Computed values

crystal  space group  system  method  remark  result  measured
YB4  P4/mbm  (100) surface, 7.0 Å film  DFT (LDA)  -  work function 3.94 eV  YB4 (phase not stated): work function 3.45 eV (1890 K, effective work function, approximate, thermionic emission)
MoSeTe  -  sheet  PBE+SOC  doubtful  ionization energy 4.67 eV  -